Calculated properties

Within DFT-r2SCAN, a Zn atom (bonded to 4 O at 1.87 to 2.13 Å) in amorphous InGaZnO4 (cooled at 270 K/ps) (defect-free, quenched sample 5) (remark: such values missed their lab check; a learned potential made the glass) is found to have a C_Q (e²qQ/h) of ⁶⁷Zn of 25.1 MHz and a η_Q of 0.83.